DFT results

BN (F-43m), vacancy of B, charge -2, spin 1/2, about C3v symmetry, nucleus: B with 4 N at 1.47 to 1.60 Å, 3.06 Å from the atom with the most spin, mean of 6 alike by HSE (remark: in a test radical the isotropic part was over 25% off the all-electron value) -> principal ¹¹B hyperfine value (smallest in size) -0.76 MHz, principal ¹¹B hyperfine value (middle in size) -2.59 MHz, principal ¹¹B hyperfine value (largest in size) -3.00 MHz, core-polarization part of the isotropic ¹¹B hyperfine coupling 0.21 MHz